{"compound": "hydroxyl-covered monoclinic HfO2(-111) with OH densities of 2.3 nm⁻² (terminal) and 2.3 nm⁻² (bridging)", "system": "C atom (in C8H13HfO; bonded to H, 2 C and Hf; one of 4 alike) of the adsorbed product of the step O-H* + Hf(MeCp)2Me(OMe) → O-Hf(MeCp)Me(OMe)* + MeCpH, coverage 0.76 per nm²", "method": "HSE06 ΔSCF on r²SCAN+rVV10 geometries", "remark": "not checked against measurements; the product may have lower forms", "core-level C 1s binding-energy shift (relative to C bonded to H, 2 C and Hf in gaseous Hf(MeCp)2Me(OMe), a mean over 4 such atoms) [eV]": -0.18}
{"compound": "silanol-terminated SiO2 (α-cristobalite, (101) face) with 4.9 single ≡Si–OH sites per nm²", "system": "C atom (in C8H17N2Ni; bonded to H, N and 2 C; C-N 1.47 Å, C-C 1.52 to 1.53 Å) of the adsorbed product of the step O-H* + Ni(iPr-amd)2 → O-Ni(iPr-amd)* + HiPr-amd (iPr-amd = N,N'-diisopropylacetamidinato), coverage 0.61 per nm²", "method": "r²SCAN ΔSCF on r²SCAN+rVV10 geometries", "remark": "not checked against measurements; the product may have lower forms", "C 1s BE shift from C with 4 bonded H neighbors in CH4 vapor [eV]": 0.51, "initial-state C 1s chemical shift referenced to C bonded to 4 H atoms in the free CH4 molecule [eV]": 2.32, "C 1s final-state shift (screening part only) vs. C bonded to 4 H in CH4(g) [eV]": -1.81}